non-crystalline SiO₂ with 4.1 surface OH per nm², reaction O-H* + O-GeH3* → (O)2GeH2* + H2 (later ligand exchange; following O-H* + Ge2H6 → O-GeH3* + GeH4; the grafted Ge is bonded to one O of the surface; GeH3 = germyl), in-plane supercell area 1.45 nm² | RPBE//r2SCAN+rVV10 (remark: r2SCAN+rVV10 missed its lab check on barriers; may be largely strain; one patch of a glass that a learned potential made) | E_act: 2.07 eV | reverse barrier from the adsorbed products: 1.81 eV
bare rutile TiO2(110), reaction AlMe3 → AlMe2* + Me* (dissociative adsorption), 1.15 nm² cell | HSE06-D3(BJ)//r2SCAN+rVV10 (remark: r2SCAN+rVV10 missed its lab check on barriers; a barrierless path may exist; sensitive to the slab's thickness) | activation energy from the adsorbed state: 0.07 eV | ΔE‡ measured from the infinitely separated reactants: -1.66 eV
ZnF2(110), ligand transfer F* + SiHCl(CH3)2 → H* + SiFCl(CH3)2, which hands H to a top Zn atom (originally bonded to 5 F), 1.65 nm² cell | HSE06-D3(BJ)//r2SCAN+rVV10 (remark: r2SCAN+rVV10 missed its lab check on barriers; a lower path may exist; the barrier may be largely the molecule's release from another site) | activation energy from the adsorbed state: 1.35 eV | relative energy of the transition state, with the separated reactants as zero: 0.29 eV | reverse barrier from the adsorbed products: 1.43 eV
H-covered AlN(0001)-2×2 with N adatoms, reaction B(C2H5)3(g) + H* → B(C2H5)2* + C2H6(g) (exchange with a surface group; the molecule's C atom bonds to the surface group's H atom, and the rest of the molecule stays on the surface) at a surface N adatom, A_cell = 1.00 nm² | r2SCAN+rVV10 (remark: not checked against measurements; a higher saddle may lie on the way) | energy barrier from an intermediate: 1.28 eV | energy of the activated complex with the isolated reactants taken as zero: -0.76 eV | reverse energy barrier starting from an intermediate: 1.27 eV
hydroxylated bixbyite In2O3(111), with 3.4 bridging OH per nm², reaction O-H* + Sn(OMe)4 → O-Sn(OMe)3* + MeOH (first ligand exchange), 1.78 nm² cell | RPBE//r2SCAN+rVV10 (remark: r2SCAN+rVV10 missed its lab check on barriers; a lower path may exist; the saddle may be that of another motion) | activation energy from the adsorbed state: 0.91 eV | ΔE‡ measured from the infinitely separated reactants: 0.42 eV | reverse barrier from the adsorbed products: 0.30 eV | effective energy barrier including the desorption step (largest climb from any state to any later state): 0.91 eV
amorphous Al2O3 with 7.2 F per nm², etch step HBr(g) → Br (on 1 Al) + H (on 1 O), with the surface's O-Al and O-Al parted (HBr splitting its H-Br bond, starting over Al and O), 1.11 nm² cell | RPBE//r2SCAN+rVV10 (remark: not checked against measurements; a lower path may exist; a surface atom is also pulled from its site; one patch of a glass that a learned potential made; the surface is metastable, as it has a lower form) | activation energy from the adsorbed state: 0.45 eV | transition-state energy minus the sum of the isolated reactant energies: 0.22 eV | Ea,rev: 1.17 eV
OH-terminated β-Ga₂O₃(010) with 5.8 terminal OH/nm² plus 5.8 bridging OH/nm², reaction O-SnCl3* + H2O → O-SnCl2(OH)* + HCl (co-reactant's ligand exchange; following O-H* + SnCl4 → O-SnCl3* + HCl; the grafted Sn is bonded to one O and two OH of the surface), in-plane supercell area 1.37 nm² | HSE06-D3(BJ)//r2SCAN+rVV10 (remark: r2SCAN+rVV10 missed its lab check on barriers; a higher saddle may lie on the way; the barrier may be largely the molecule's release from another site; the products lie above the transition state; the saddle covers only part of the step) | activation energy from the adsorbed state: 1.12 eV | ΔE‡ measured from the infinitely separated reactants: 0.34 eV | effective energy barrier including the desorption step (largest climb from any state to any later state): 1.42 eV
3C-SiC(001)-2×1, otherwise covered with H, reaction H2(g) + Cl* → H* + HCl(g) (exchange with a surface group; the two bonds swap partners) at a surface Si atom, with an H-terminated Si neighbour, 1.52 nm² supercell | RPBE//r2SCAN+rVV10 (remark: not checked against measurements) | activation energy from the adsorbed state: 2.17 eV | ΔE‡ measured from the infinitely separated reactants: 2.18 eV | reverse barrier from the adsorbed products: 1.59 eV
a-SnO₂, reaction Sn-O + H2 → Sn-H + H-O of one molecule with one Sn-O bond, at the bond with the most stable TS found | r2SCAN on r2SCAN+rVV10 geometries (remark: barely checked against measurements; a learned potential made the glass; probably about 0.2 eV too low, to judge by coupled cluster on molecules; the search is unsure in glasses with a metal; reducing the cations instead may be far more favourable; the attacked bond doesn't fully break; the H passes by way of another atom) | ETS − E(lowest state of the molecule beside the bond): 0.14 eV
a-Si₂N₂O with coverages of 1.7 nm⁻² for NH₂, 3.4 nm⁻² for OH and 3.4 nm⁻² for NH, etch step (*NH)2(*O)Si(OH) + HF(g) + HF(g) → (*NH)(*O)SiF(OH) + *NH2 + HF(g) (HF breaking the Si-N back bond, with a second HF as the proton's relay), Si site with initial bond lengths Si-O 1.62, 1.66 Å and Si-N 1.70, 1.73 Å, breaking the 1.73 Å bond, 1.18 nm² cell | r2SCAN+rVV10 (remark: this method missed its lab check on barriers; a higher saddle may lie on the way; its edge-sharing tetrahedra may be unusually reactive; one patch of a glass that a learned potential made; one site of one small amorphous model; the surface is metastable, as it has a lower form) | activation energy from the adsorbed state: 0.84 eV | transition-state energy minus the sum of the isolated reactant energies: -0.94 eV | reverse barrier from the adsorbed products: 0.91 eV
Si(100)-2×1 with the dangling bond of every dimer atom saturated by one I, etch step (*Si)2(*SiI)SiI + HCl(g) → (*Si)2SiICl + *SiHI (HCl breaking the Si-Si dimer bond), A_cell = 1.18 nm² | r2SCAN+rVV10 (remark: this method missed its lab check on barriers; includes the strain of a crowded layer) | activation energy from the adsorbed state: 2.63 eV | transition-state energy minus the sum of the isolated reactant energies: 2.41 eV | Ea,rev: 1.26 eV
bare cubic TaN(100), distorted, reaction MoO2Cl2 → MoO2Cl* + Cl* (dissociative adsorption), in-plane supercell area 1.54 nm² | rev-vdW-DF2//r2SCAN+rVV10 (remark: r2SCAN+rVV10 missed its lab check on barriers; its electronic state is in doubt; other bonds change too; the ideal slab's distortion is peculiar to this cell; the saddle may be that of another motion) | activation energy from the adsorbed state: 0.94 eV | ΔE‡ measured from the infinitely separated reactants: -4.88 eV | Ea,rev: 0.02 eV
GaN(0001) with 75 % Cl coverage relative to top-layer Ga, etch step *GaCl2 + *N + HF(g) + HF(g) → *GaCl2-F + *N-H + HF(g), where F is shared with Ga and Ga (HF splitting its H-F bond over GaCl2 and N, with a second HF as the proton's relay), 1.05 nm² slab cell | HSE06-D3(BJ)//r2SCAN+rVV10 (remark: not checked against measurements; a higher saddle may lie on the way; other bonds change too; the polar slab has an unscreened field; the saddle covers only a later part of the step) | activation energy from the adsorbed state: 1.88 eV | relative energy of the transition state, with the separated reactants as zero: 0.99 eV | overall activation barrier including product desorption (maximum energy increase from any state to a subsequent one): 1.88 eV
(0001) surface of β-Si₃N₄ covered with NH₂ (6.0 nm⁻²) and NH (6.0 nm⁻²), reaction N-SiH2(SiH3)* + NH3 → N-SiH2(NH2)* + SiH4 (co-reactant's ligand exchange; following N-H* + Si3H8 → N-SiH2(SiH3)* + SiH4; the grafted Si is bonded to one NH of the surface), A_cell = 1.50 nm² | HSE06-D3(BJ)//r2SCAN+rVV10 with a CCSD(T) cluster correction (remark: r2SCAN+rVV10 missed its lab check on barriers) | activation energy from the adsorbed state: 1.31 eV | energy of the activated complex with the isolated reactants taken as zero: 0.98 eV | reverse barrier from the adsorbed products: 1.80 eV | overall Ea (max. rise from any state to a later state, incl. desorption): 1.31 eV
otherwise H-covered Ge(001)-2×1, reaction SiCl3* + H* → SiCl2* + HCl(g) (elimination from an adsorbed fragment; the group's Cl leaves with the other site's H, and its Si atom bonds to that site) at neighbouring atoms of two dimers in one row (Ge-SiCl3 and Ge-H), 2.56 nm² cell | r2SCAN+rVV10 (remark: not checked against measurements) | E_act: 2.83 eV | reverse barrier from the adsorbed products: 1.21 eV
amorphous hydrogenated silicon with 10 at.% hydrogen content (simulated as H₁₂Si₁₀₈), reaction Si-Si + H2S → Si-SH + H-Si of one molecule with one Si-Si bond, at one 2.39 Å bond selected for its low-energy transition state, attacked Si coordinated to 4 Si, leaving Si to 4 Si at 94°, 120° and 124° to that bond | PBE0-D3(BJ) on r2SCAN+rVV10 geometries (remark: barely checked against measurements; a learned potential made the glass; other bonds change too; probably about 0.2 eV too low, to judge by coupled cluster on molecules) | ETS − E(lowest state of the molecule beside the bond): 0.90 eV
Ta(110) clean surface, reaction HfCl4 → HfCl3* + Cl* (dissociative adsorption), in-plane supercell area 1.23 nm² | r2SCAN+rVV10 (remark: this method missed its lab check on barriers; a lower path may exist; no saddle was found; the barrier from the intact adsorbed state is unknown) | activation barrier relative to the start of the reaction pathway: 0.00 eV
aminated monoclinic HfO2(001), with 3.8 bridging NH2 and 3.8 bridging OH per nm², reaction N-H* + AlMe3 → N-AlMe2* + CH4 (first ligand exchange), A_cell = 1.06 nm² | HSE06-D3(BJ)//r2SCAN+rVV10 (remark: r2SCAN+rVV10 missed its lab check on barriers) | activation energy from the adsorbed state: 1.13 eV | energy of the activated complex with the isolated reactants taken as zero: -0.61 eV | reverse barrier from the adsorbed products: 1.91 eV
a-Si₄O₅N₂, reaction Si-N + HCl → Si-Cl + H-N of one molecule with one Si-N bond, one site chosen for a low-lying TS, d(Si–N) = 1.62 Å, ∠Si–N–Si = 142°, 4 N on the attacked Si, 2 Si on the leaving N | PBE0-D3(BJ) on r2SCAN+rVV10 geometries (remark: barely checked against measurements; a learned potential made the glass; probably about 0.2 eV too low, to judge by coupled cluster on molecules; next to no barrier is left with zero-point energy; the attacked bond doesn't fully break) | ETS − E(lowest state of the molecule beside the bond): 0.06 eV
clean (-111)-oriented slab of monoclinic ZrO₂, ligand transfer O* + BBr3 → O-BBr2* + Br*, which hands Br to a top Zr atom (originally bonded to 6 O), 1.33 nm² slab cell | ωB97M-V//r2SCAN+rVV10 (remark: not checked against measurements; a higher saddle may lie on the way; the ligand ends on another atom; the saddle covers only a later part of the step) | activation energy from the adsorbed state: 0.03 eV | relative energy of the transition state, with the separated reactants as zero: -3.24 eV
H-passivated InN(000-1), reaction GaCl(g) + H* → GaHCl* (insertion in a surface bond) at a surface N atom, H coverage of 3/4 monolayer, surface supercell of 1.30 nm² | r2SCAN+rVV10 (remark: not checked against measurements) | activation energy from the adsorbed state: 1.88 eV | ΔE‡ measured from the infinitely separated reactants: 0.07 eV | Ea,rev: 1.02 eV
clean (100) surface of MgO, ligand transfer O* + TaF5 → O-TaF4* + F*, which hands F to a top Mg atom (originally bonded to 5 O), 1.41 nm² slab cell | RPBE//r2SCAN+rVV10 (remark: not checked against measurements; a higher saddle may lie on the way; a lower path may exist; the saddle may be that of another motion) | activation energy from the adsorbed state: 2.24 eV | relative energy of the transition state, with the separated reactants as zero: 0.57 eV | reverse reaction barrier: 0.11 eV
Ir(111) clean surface, reaction WF6 → WF5* + F* (dissociative adsorption), in-plane supercell area 1.02 nm² | RPBE//r2SCAN+rVV10 (remark: r2SCAN+rVV10 missed its lab check on barriers; the saddle may be that of another motion) | activation energy from the adsorbed state: 1.43 eV | ΔE‡ measured from the infinitely separated reactants: 1.77 eV | Ea,rev: 0.04 eV | max(Ej − Ei) over all states i and later states j of the reaction path: 1.77 eV
clean InP(110), reaction Te(C2H5)2(g) → TeC2H5* + C2H5* (dissociative adsorption; TeC2H5 goes to the In atom and C2H5 to the P atom) at two bonded surface atoms (bare In and bare P), 1.47 nm² cell | RPBE//r2SCAN+rVV10 (remark: r2SCAN+rVV10 missed its lab check on barriers) | activation energy from the adsorbed state: 1.65 eV | energy of the activated complex with the isolated reactants taken as zero: 1.38 eV | Ea,rev: 1.87 eV